According to r²SCAN, HfNZnZr (C2/m) has a mean distance from Hf to its 3 nearest neighbours of 2.202 Å and a mean distance from Zr to its 3 nearest neighbours of 2.326 Å.